Simulation summary

| Crystal | System | Theory | Ionization energy [eV] |
|---|---|---|---|
| phenacite-type Ge3N4 | (0001) face, 7.8-Å-thick slab | GGA-PBE | 5.94 |